Calculated properties

Mg4CuZn2 in R-3m, no. 166 by r2SCAN => shortest Mg–Zn distance 2.71 angstrom, shortest Mg–Cu distance 2.77 angstrom
Y3PdO6 in R-3 by r2SCAN => shortest Pd–O distance 2.03 angstrom, shortest Y–O distance 2.19 angstrom
NpZr2F11 in Ibam, no. 72 by r²SCAN+U => shortest Zr–F distance 2.03 angstrom, shortest Np–F distance 2.40 angstrom
LiPuVF6 in P-31c, no. 163 by r²SCAN+U => shortest Li–F distance 2.02 angstrom, shortest V–F distance 2.07 angstrom, shortest Pu–F distance 2.32 angstrom
MoCrGa in I4mm, no. 107 by r2SCAN => shortest Mo–Cr distance 2.57 angstrom, shortest Cr–Ga distance 2.67 angstrom
SrBiGaS4 in P21/m, no. 11 by r²SCAN+rVV10 => shortest Ga–S distance 2.24 angstrom, shortest Bi–S distance 2.70 angstrom, shortest Sr–S distance 2.91 angstrom
Co5Ir in Amm2, no. 38 by r2SCAN => nearest-neighbour Co–Co distance 2.42 angstrom, shortest Co–Ir distance 2.52 angstrom
Mg2IrAl in P63/mmc, no. 194 by r2SCAN => shortest Ir–Al distance 2.50 angstrom, shortest Mg–Ir distance 2.83 angstrom